First-principles data

When a substrate-free HfO$_2$ film with a thickness of 6 cation layers, cut parallel to the (001) plane of the polar Pca21 crystal (polar axis c, positive face has 1 O swapped out for N and negative face gains an equal number of H⁺ per 26 Å² cell) is calculated with r2SCAN+rVV10 (remark: not checked against measurements), the polar displacement at the film centre normalised to bulk, projected on the bulk polarisation direction is 110 %, the size of the in-plane polar shift between the cation and anion sublattices in the middle of the film is 0.013 angstrom and the cation off-centring towards the positive face, measured relative to the anions at the film centre is 0.317 angstrom.